Computed values

orthorhombic hafnium monoboride (001) (Cmcm, no. 63), 11.2 Å film
functional: BEEF-vdW
DOS near E_F (about ±0.2 eV): 0.583 states/eV per atom

orthorhombic Al4GaAu3La2 (C222, no. 21), lutetium incorporated on the lanthanum sublattice, 1 in 6
functional: hybrid DFT (HSE06)
DOS near E_F (about ±0.4 eV): 0.351 states/eV per atom

monoclinic Bi2Ba4O (P21/m, no. 11), neutral bismuth vacancy (11-fold site), 28-atom cell
functional: r2SCAN+D3(BJ)
net spin magnetisation per cell: 1 μ_B
highest spin magnetic moment among all atomic sites: 0.034 μ_B

tetragonal AlNb2Zr (P4/mmm, no. 123)
functional: DFT (r2SCAN)
lattice parameter a: 4.022 Å
c: 4.606 Å

InLaSr, (10-10) slab, about 10 Å thick
functional: hybrid DFT (HSE06)
electron work function: 3.30 eV

cubic SnCa3Se4 (Pm-3m, no. 221)
functional: hybrid DFT (HSE06)
calculated band gap: 0.38 eV

hexagonal AlNb4C2P (P-6m2, no. 187)
functional: SevenNet-0 (machine-learned potential)
remark: without LO-TO splitting
highest Γ-point phonon frequency: 552 cm^-1

tetragonal Al6Cu2IrRu3 (P4/mmm, no. 123), neutral oxygen at an interstitial site, 48-atom cell
functional: vdW-DF-cx
DOS near E_F (about ±0.4 eV): 0.477 states/eV per atom

SrCaNI (P-6m2), Br substituting for I (next to 6 Ca), 1 in 8
functional: DFT (LDA)
remark: doubtful: it includes the strain energy of another functional's geometry
substitutional energy: -0.69 eV

cubic MgCa3Sr (Pm-3m, no. 221), europium incorporated on the strontium sublattice, 1 in 6
functional: DFT (r2SCAN)
DOS near E_F (about ±0.4 eV): 0.999 states/eV per atom
spin polarization P close to the Fermi level: 7.70 %
net spin magnetisation per cell: 5.322 μ_B
highest spin magnetic moment among all atomic sites: 6.721 μ_B

tetragonal SnGaMg5 (P4/mmm, no. 123), neutral magnesium vacancy (14-fold site), 28-atom cell
functional: DFT (r2SCAN)
mean radial shift ⟨Δr⟩ of the defect's first neighbours (negative if inward): -0.042 Å
maximum host-atom displacement: 0.109 Å

rhombohedral In4K3RbSb4H4 (R3m, no. 160)
functional: DFT (PBEsol)
mixing energy relative to KInSbH and RbInSbH in the R3m structure: 0.217 meV per atom

Nb6WMo5 (Immm), (001) surface, 20.3 Å film
functional: DFT (r2SCAN)
specific surface energy: 2.71 J m-2

SnNi2LaP, (100) slab, about 11 Å thick (on the ordered crystal's own axes)
functional: DFT (PBEsol)
DOS near E_F (about ±0.2 eV): 0.663 states/eV per atom

VSn2 (I4/mcm)
functional: hybrid DFT (HSE06)
DOS near E_F (about ±0.2 eV): 0.503 states/eV per atom

tetragonal NbZr2LaO8 (I-4, no. 82), neutral antisite niobium on the zirconium sublattice (4-fold site), 24-atom cell, from the pure elements
functional: hybrid DFT (HSE06)
remark: doubtful: it includes the strain energy of another functional's geometry
E_form: 3.37 eV